Sb2Se2Te (space group R-3m), neutral Sb(Se) center, 35-atom cell, from the pure elements; PBE+D3 (remark: doubtful: it includes the strain energy of another functional's geometry); ΔE_f 0.72 eV